First-principles data

Calculations on Cu₂CdHfSe₂Te₂ in Fmm2, orthorhombic (with the lattice vectors of Cu₂CdTiSe₂Te₂) with PBEsol yield an electron effective mass of 0.57 m_e.